Computed values

methylated amorphous SiO2 (a model of SiOCH), with 2.8 Si-CH3 and 1.4 OH per nm², carrying the product of O-H* + Ru(acac)2(CO)2 → O-Ru(acac)(CO)2* + Hacac, H2 adsorbed, in-plane cell area 1.45 nm² by transition-state theory on optB88-vdW//r2SCAN+rVV10 (remark: not checked against measurements; one patch of a glass that a learned potential made; the slab may have a lower form) => log10 of the molecular desorption rate constant in s⁻¹ at 150 °C 12.5
a-HfO2 slab with 6.7 surface OH per nm², tetrakis(dimethylamido)hafnium adsorbed on a full inhibitor layer of 1-octanethiol (bound by OctSH + OH* → C8H17S* + H2O; 4.2 per nm²), less one molecule per cell,, in-plane cell area 1.19 nm² by transition-state theory on rev-vdW-DF2//r2SCAN+rVV10 (remark: not checked against measurements; one patch of a glass that a learned potential made; with estimated vibrations) => log10 of the molecular desorption rate constant in s⁻¹ at 150 °C 12.1
TiN(111), with a full layer of F in the places of the next N, tricarbonyl(2,3-dimethylbutadiene)ruthenium adsorbed, 0.93 nm² cell by transition-state theory on optB88-vdW//r2SCAN+rVV10 (remark: not checked against measurements) => log10 of the molecular desorption rate constant in s⁻¹ at 150 °C 10.6, log10 of the molecular desorption rate constant in s⁻¹ at 250 °C 12.0, log10 of the molecular desorption rate constant in s⁻¹ at 350 °C 12.9
clean Cu(111) surface, bis(ethylcyclopentadienyl)ruthenium adsorbed on a full inhibitor layer of p-toluidine (bound by toluidine → C7H8N* + ½ H2; 4.0 per nm²), in-plane cell area 1.48 nm² by transition-state theory on optB88-vdW//r2SCAN+rVV10 (remark: not checked against measurements; with estimated vibrations) => log10 of the molecular desorption rate constant in s⁻¹ at 150 °C 9.8, log10 of the molecular desorption rate constant in s⁻¹ at 250 °C 11.5, log10 of the molecular desorption rate constant in s⁻¹ at 350 °C 12.5
Ru(0001)-(2×2)-O (0.25 ML, hcp sites), HfCl4 adsorbed on a full inhibitor layer of aniline (bound by aniline → C6H6N* + ½ H2; 4.0 per nm²), in-plane cell area 1.76 nm² by transition-state theory on optB88-vdW//r2SCAN+rVV10 (remark: not checked against measurements; with estimated vibrations) => log10 of the molecular desorption rate constant in s⁻¹ at 150 °C 11.8, log10 of the molecular desorption rate constant in s⁻¹ at 250 °C 12.8
bare W(110), HfI4 adsorbed on a full inhibitor layer of pyridine (bound by pyridine → C5H4N* + ½ H2; 4.7 per nm²), less one molecule per cell,, 1.48 nm² cell by transition-state theory on rev-vdW-DF2//r2SCAN+rVV10 (remark: not checked against measurements; it binds more strongly between the inhibitors; with estimated vibrations) => log10 of the molecular desorption rate constant in s⁻¹ at 250 °C 10.5, log10 of the molecular desorption rate constant in s⁻¹ at 350 °C 11.8